Simulation summary

## Li/Si co-substituted AlN in the layered hexagonal phase, kept flat, with cation-site fractions of 12.5% and 25%, respectively, zero external stress, random alloy modelled by one Al30Si12Li6N48 SQS
DFT-PBEsol results
remark: not checked against measurements
energy relative to the wurtzite phase: 185.1 meV per formula unit

## rock salt GaN with Cr on 4.17% of the cation sites, stress-free, one quasi-random Ga46Cr2N48 cell
HSE06 on r2SCAN+rVV10 geometries results
remark: the same calculation in r2SCAN+rVV10 missed its lab check
energy relative to the wurtzite phase: 846.6 meV per formula unit

## In/Gd co-substituted AlN in the layered hexagonal phase, kept flat, with cation-site fractions of 8.33% and 8.33%, respectively, zero external stress, random alloy modelled by one Al40In4Gd4N48 SQS
DFT (r2SCAN) results
remark: not checked against measurements
energy relative to the wurtzite phase: 288.1 meV per formula unit

## sodium and aluminum co-doped zinc blende ZnO, 8.33 at.% Na and 8.33 at.% Al on the cation sublattice, zero external stress, random alloy modelled by one Zn40Na4Al4O48 SQS
DFT-PBEsol results
remark: not checked against measurements
energy relative to the wurtzite phase: -1.6 meV per formula unit

## rock salt Al0.67Sc0.33N with Zn on 8.33% of the cation sites and Ti on 8.33% of the cation sites, stress-free, one quasi-random Al24Sc16Ti4Zn4N48 cell
r2SCAN+rVV10 results
remark: this method missed its lab check
energy relative to the wurtzite phase: 51.4 meV per formula unit

## nonpolar layered hexagonal Al0.75Sc0.25N with its layers held flat and silicon substituting for 2.08% of the cations and carbon for 2.08% of the anions, zero external stress, random alloy modelled by one Al35Sc12SiCN47 SQS
DFT-PBEsol results
remark: not checked against measurements
energy relative to the wurtzite phase: 88.2 meV per formula unit

## sodium and aluminum co-doped zinc blende ZnO, 25 at.% Na and 25 at.% Al on the cation sublattice, zero external stress, random alloy modelled by one Zn24Na12Al12O48 SQS
HSE06 on r2SCAN+rVV10 geometries results
remark: not checked against measurements
energy relative to the wurtzite phase: 33.9 meV per formula unit

## ZnO:Y with compensating cation vacancies, layered hexagonal with the layers fixed flat, cation-site fractions 4.17% Y and 2.08% vacant, zero external stress, random alloy modelled by one Zn45Y2O48 SQS
DFT (LDA) results
remark: not checked against measurements
energy relative to the wurtzite phase: 124.9 meV per formula unit

## B3-type ZnS with Ca at 25% cation-site occupancy, zero external stress, random alloy modelled by one Zn36Ca12S48 SQS
DFT (LDA) results
remark: not checked against measurements
energy relative to the wurtzite phase: 29.0 meV per formula unit

## B/Gd co-substituted AlN in the layered hexagonal phase, kept flat, with cation-site fractions of 8.33% and 8.33%, respectively, zero external stress, random alloy modelled by one Al40B4Gd4N48 SQS
DFT (LDA) results
remark: not checked against measurements
energy relative to the wurtzite phase: 251.2 meV per formula unit

## ZnO:Y with compensating cation vacancies, layered hexagonal with the layers fixed flat, cation-site fractions 12.5% Y and 6.25% vacant, zero external stress, random alloy modelled by one Zn39Y6O48 SQS
DFT (r2SCAN) results
remark: not checked against measurements
energy relative to the wurtzite phase: 121.8 meV per formula unit

## indium and lanthanum co-doped zinc blende AlN, 16.7 at.% In and 16.7 at.% La on the cation sublattice, zero external stress, random alloy modelled by one Al32In8La8N48 SQS
DFT-PBEsol results
remark: not checked against measurements; sensitive to the k-mesh or electronic state
energy relative to the wurtzite phase: 30.3 meV per formula unit

## rock salt AlN with Be on 4.17% of the cation sites and Zr on 4.17% of the cation sites, stress-free, one quasi-random Al44Be2Zr2N48 cell
r2SCAN+rVV10 results
remark: this method missed its lab check
energy relative to the wurtzite phase: 304.7 meV per formula unit

## (Sr, Ti)-codoped GaN in the rocksalt structure (4.17% and 4.17% of cation sites, respectively), zero external stress, random alloy modelled by one Ga44Sr2Ti2N48 SQS
r2SCAN+rVV10 results
remark: this method missed its lab check
energy relative to the wurtzite phase: 782.0 meV per formula unit

## beryllium and germanium co-doped zinc blende GaN, 12.5 at.% Be and 12.5 at.% Ge on the cation sublattice, zero external stress, random alloy modelled by one Ga36Be6Ge6N48 SQS
r2SCAN+rVV10 results
remark: not checked against measurements
energy relative to the wurtzite phase: -15.4 meV per formula unit

## layered hexagonal (held flat) AlN with Mg on 25% of the cation sites and Hf on 25% of the cation sites, with the dopants filling whole columns along c, Al24Mg12Hf12N48 cell at its equilibrium lattice parameters
DFT (LDA) results
remark: not checked against measurements
energy relative to the wurtzite phase: 24.5 meV per formula unit

## Zn0.67Mg0.33O:Ge with compensating cation vacancies, layered hexagonal with the layers fixed flat, cation-site fractions 4.17% Ge and 4.17% vacant, zero external stress, random alloy modelled by one Zn28Mg16Ge2O48 SQS
HSE06 on r2SCAN+rVV10 geometries results
remark: not checked against measurements
energy relative to the wurtzite phase: 35.2 meV per formula unit

## Be/Zr co-substituted GaN in the layered hexagonal phase, kept flat, with cation-site fractions of 4.17% and 4.17%, respectively, zero external stress, random alloy modelled by one Ga44Be2Zr2N48 SQS
DFT (r2SCAN) results
remark: not checked against measurements
energy relative to the wurtzite phase: 433.7 meV per formula unit

## B3-type ZnS with Mg at 4.17% cation-site occupancy, zero external stress, random alloy modelled by one Zn46Mg2S48 SQS
DFT (LDA) results
remark: not checked against measurements
energy relative to the wurtzite phase: -6.1 meV per formula unit

## Ga/Y co-substituted AlN in the layered hexagonal phase, kept flat, with cation-site fractions of 8.33% and 8.33%, respectively, zero external stress, random alloy modelled by one Al40Ga4Y4N48 SQS
r2SCAN+rVV10 results
remark: not checked against measurements
energy relative to the wurtzite phase: 246.6 meV per formula unit

## B3-type ZnO with Mn at 4.17% cation-site occupancy, zero external stress, random alloy modelled by one Zn46Mn2O48 SQS
HSE06 on r2SCAN+rVV10 geometries results
remark: not checked against measurements
energy relative to the wurtzite phase: 22.7 meV per formula unit

## Ca/Sn co-substituted GaN in the layered hexagonal phase, kept flat, with cation-site fractions of 4.17% and 4.17%, respectively, zero external stress, random alloy modelled by one Ga44Ca2Sn2N48 SQS
HSE06 on r2SCAN+rVV10 geometries results
remark: not checked against measurements
energy relative to the wurtzite phase: 445.1 meV per formula unit

## B3-type AlN with Fe at 8.33% cation-site occupancy, zero external stress, random alloy modelled by one Al44Fe4N48 SQS
DFT (r2SCAN) results
remark: not checked against measurements
energy relative to the wurtzite phase: 44.6 meV per formula unit

## Li/Hf co-substituted AlN in the layered hexagonal phase, kept flat, with cation-site fractions of 12.5% and 25%, respectively, zero external stress, random alloy modelled by one Al30Hf12Li6N48 SQS
DFT-PBEsol results
remark: not checked against measurements
energy relative to the wurtzite phase: 8.1 meV per formula unit